| Formula | Space group | Theory | Result |
|---|---|---|---|
| Li2Ti2Ni2GaAl | No. 115 | r²SCAN | electrons per atom (filled shells, Ti 3d) 3.0; band centre from the valence band top (filled shells, Ti 3d) -1.35 eV; electrons per atom (filled shells, Ni 3d) 8.8; band centre from the valence band top (filled shells, Ni 3d) -2.05 eV; electrons per atom (filled shells, Ga 4s) 1.2; band centre from the valence band top (filled shells, Ga 4s) -6.66 eV |
| Y2Al3Sn intermetallic | No. 25 | r²SCAN | electrons per atom (filled shells, Sn 5p) 3.0; band centre from the Fermi level (filled shells, Sn 5p) -3.19 eV |
| Ni3Pt2Cu intermetallic | No. 12 | r²SCAN | electrons per atom (filled shells, Ni 3d) 8.8; band centre from the Fermi level (filled shells, Ni 3d) -2.16 eV; electrons per atom (filled shells, Pt 5d) 9.1; band centre from the Fermi level (filled shells, Pt 5d) -3.72 eV; electrons per atom (filled shells, Cu 3d) 9.7; band centre from the Fermi level (filled shells, Cu 3d) -2.75 eV |
| Fe4Pd5Pt4 intermetallic | No. 87 | r²SCAN | electrons per atom (filled shells, Fe 3d) 6.4; band centre from the Fermi level (filled shells, Fe 3d) -3.97 eV; electrons per atom (filled shells, Pd 4d) 9.3; band centre from the Fermi level (filled shells, Pd 4d) -3.24 eV; electrons per atom (filled shells, Pt 5d) 9.1; band centre from the Fermi level (filled shells, Pt 5d) -3.40 eV |
| TiNbTe4 | C2/m | r2SCAN+rVV10 | electrons per atom (filled shells, Te 5p) 4.3; band centre from the Fermi level (filled shells, Te 5p) -3.06 eV |
| Y3CoZn2 intermetallic | No. 62 | r²SCAN | electrons per atom (filled shells, Y 4d) 2.4; band centre from the Fermi level (filled shells, Y 4d) -1.63 eV; electrons per atom (filled shells, Co 3d) 7.8; band centre from the Fermi level (filled shells, Co 3d) -1.94 eV; electrons per atom (filled shells, Zn 3d) 9.9; band centre from the Fermi level (filled shells, Zn 3d) -7.18 eV |
| Bi3ScMo2O12 | C2/c | r²SCAN | electrons per atom (filled shells, Bi 6s) 1.8; band centre from the valence band top (filled shells, Bi 6s) -7.74 eV; electrons per atom (filled shells, Bi 6p) 1.2; band centre from the valence band top (filled shells, Bi 6p) -3.65 eV; electrons per atom (filled shells, Sc 3d) 1.1; band centre from the valence band top (filled shells, Sc 3d) -2.57 eV |
| C12H10Cl2N2S2 | P21/c | r2SCAN+rVV10 | electrons per atom (filled shells, S 3p) 3.7; band centre from the valence band top (filled shells, S 3p) -3.53 eV; electrons per atom (filled shells, Cl 3p) 5.0; band centre from the valence band top (filled shells, Cl 3p) -3.86 eV |
| strontium plutonium oxide (Sr3PuO6) | No. 148 | r2SCAN+U | electrons per atom (filled shells, Pu 6d) 1.6; band centre from the valence band top (filled shells, Pu 6d) -3.33 eV; electrons per atom (filled shells, Pu 5f) 4.7; band centre from the valence band top (filled shells, Pu 5f) -2.01 eV; electrons per atom (filled shells, O 2p) 4.9; band centre from the valence band top (filled shells, O 2p) -2.27 eV |
| lanthanum palladium rhodium oxide (LaPd3Rh4O12) | No. 204 | r²SCAN | electrons per atom (filled shells, La 5d) 1.1; band centre from the Fermi level (filled shells, La 5d) -4.28 eV; electrons per atom (filled shells, La 4f) 0.2; band centre from the Fermi level (filled shells, La 4f) -2.85 eV; electrons per atom (filled shells, Pd 4d) 8.4; band centre from the Fermi level (filled shells, Pd 4d) -2.15 eV |
| thallium protactinium chloride (Tl2PaCl7) | No. 15 | r2SCAN+rVV10 | electrons per atom (filled shells, Tl 6s) 1.9; band centre from the valence band top (filled shells, Tl 6s) -2.72 eV; electrons per atom (filled shells, Tl 6p) 0.7; electrons per atom (filled shells, Pa 6d) 2.5; electrons per atom (filled shells, Pa 5f) 1.5; band centre from the valence band top (filled shells, Pa 5f) -1.49 eV |
| Bi2SbS4I | No. 12 | r2SCAN+rVV10 | electrons per atom (filled shells, Bi 6s) 2.0; band centre from the valence band top (filled shells, Bi 6s) -10.66 eV; electrons per atom (filled shells, Bi 6p) 2.2; electrons per atom (filled shells, Sb 5s) 1.9; band centre from the valence band top (filled shells, Sb 5s) -8.19 eV; electrons per atom (filled shells, Sb 5p) 2.3 |
| Sc4RhAl intermetallic | No. 216 | r²SCAN | electrons per atom (filled shells, Sc 3d) 1.8; band centre from the Fermi level (filled shells, Sc 3d) -1.56 eV; electrons per atom (filled shells, Rh 4d) 8.5; band centre from the Fermi level (filled shells, Rh 4d) -3.02 eV; electrons per atom (filled shells, Al 3p) 2.7; band centre from the Fermi level (filled shells, Al 3p) -2.44 eV |
| lanthanum yttrium ruthenium phosphide (La3YRu8P8) | No. 123 | r²SCAN | electrons per atom (filled shells, Ru 4d) 7.4; band centre from the Fermi level (filled shells, Ru 4d) -3.23 eV; electrons per atom (filled shells, P 3p) 3.4; band centre from the Fermi level (filled shells, P 3p) -4.97 eV |
| NaCl-type thulium bismuthide | - | r2SCAN+rVV10 | electrons per atom (filled shells, Tm 5d) 2.0; electrons per atom (filled shells, Bi 6s) 1.6; band centre from the Fermi level (filled shells, Bi 6s) -11.02 eV; electrons per atom (filled shells, Bi 6p) 3.9; band centre from the Fermi level (filled shells, Bi 6p) -2.51 eV |
| ScRhInAl4 intermetallic | No. 123 | r²SCAN | electrons per atom (filled shells, Sc 3d) 2.1; band centre from the Fermi level (filled shells, Sc 3d) -2.08 eV; electrons per atom (filled shells, Rh 4d) 8.5; band centre from the Fermi level (filled shells, Rh 4d) -3.62 eV; electrons per atom (filled shells, In 5s) 1.0; band centre from the Fermi level (filled shells, In 5s) -6.48 eV |
| CaNi6Cu6 intermetallic | No. 71 | r²SCAN | electrons per atom (filled shells, Ni 3d) 9.0; band centre from the Fermi level (filled shells, Ni 3d) -1.65 eV; electrons per atom (filled shells, Cu 3d) 9.8; band centre from the Fermi level (filled shells, Cu 3d) -2.87 eV |
| silver indium sulfide | No. 166 | r²SCAN | electrons per atom (filled shells, Ag 4d) 9.8; band centre from the valence band top (filled shells, Ag 4d) -3.10 eV; electrons per atom (filled shells, In 5s) 0.9; band centre from the valence band top (filled shells, In 5s) -5.86 eV; electrons per atom (filled shells, In 5p) 1.6; electrons per atom (filled shells, S 3p) 4.7 |
| yttrium silver nickel oxide (YAg3Ni4O12) | No. 204 | r2SCAN+U | electrons per atom (filled shells, O 2p) 4.9; band centre from the Fermi level (filled shells, O 2p) -3.39 eV |
| AgSb(PO4)2 | P-3 | r²SCAN | electrons per atom (filled shells, Ag 4d) 10; band centre from the valence band top (filled shells, Ag 4d) -0.85 eV; electrons per atom (filled shells, Sb 5s) 0.7; band centre from the valence band top (filled shells, Sb 5s) -11.00 eV; electrons per atom (filled shells, Sb 5p) 1.1; band centre from the valence band top (filled shells, Sb 5p) -7.78 eV |
| Mg3AuGa3 intermetallic | No. 12 | r²SCAN | electrons per atom (filled shells, Au 5d) 9.6; band centre from the Fermi level (filled shells, Au 5d) -5.62 eV; electrons per atom (filled shells, Ga 4s) 1.4; band centre from the Fermi level (filled shells, Ga 4s) -6.49 eV; electrons per atom (filled shells, Ga 4p) 2.9; band centre from the Fermi level (filled shells, Ga 4p) -3.13 eV |
| C8H10F2N6O3 | No. 2 | r2SCAN+rVV10 | electrons per atom (filled shells, C 2p) 2.1; band centre from the valence band top (filled shells, C 2p) -6.26 eV; electrons per atom (filled shells, H 1s) 0.5; band centre from the valence band top (filled shells, H 1s) -7.55 eV; electrons per atom (filled shells, O 2p) 4.8; band centre from the valence band top (filled shells, O 2p) -3.78 eV |
| RhGa2 intermetallic | No. 62 | r²SCAN | electrons per atom (filled shells, Rh 4d) 8.4; band centre from the Fermi level (filled shells, Rh 4d) -2.85 eV; electrons per atom (filled shells, Ga 4s) 1.0; band centre from the Fermi level (filled shells, Ga 4s) -6.82 eV; electrons per atom (filled shells, Ga 4p) 2.0; band centre from the Fermi level (filled shells, Ga 4p) -4.15 eV |
| copper cobalt tin sulfide | No. 121 | r²SCAN | electrons per atom (filled shells, Sn 5p) 2.0; electrons per atom (filled shells, S 3p) 4.8; band centre from the valence band top (filled shells, S 3p) -4.19 eV |